First-principles data

amorphous InGaZnO4 of low density (5.24 g/cm³), In atom (bonded to 6 O; 3.89 Å from the defect) at interstitial H (charge -1; as a hydroxyl; nearest metals Zn at 2.7 Å, In at 2.8 Å, Ga at 2.8 Å, In at 3.0 Å and Zn at 3.1 Å) by r²SCAN (remark: not checked against measurements; a learned potential made the glass; metals trap two of the electrons, and in HSE06 such forms are almost never as stable as charge +1; includes a lasting rearrangement of the glass; without the cell's charged background, about 0.2 eV higher per unit of positive charge; with the core hole its sign may differ) -> initial-state In 1s core-level shift (CLS) from the mean In binding energy in the defect-free film 0.10 eV, initial-state contribution to the In 1s binding energy shift, referenced to the same atom with no defect present -0.02 eV